La₂PdAgAs₂O₂ in P4̄m2, no. 115
functional: r²SCAN
elastic constant (C11): 154 GPa
elastic constant (C12): 63.7 GPa
elastic constant (C13): 64.3 GPa
elastic constant (C33): 90.5 GPa
elastic constant (C44): 34.7 GPa
elastic constant (C66): 49.4 GPa

LaPt₂Al₃ in P6/mmm, no. 191
functional: r²SCAN
energy of formation: -1.05 eV per atom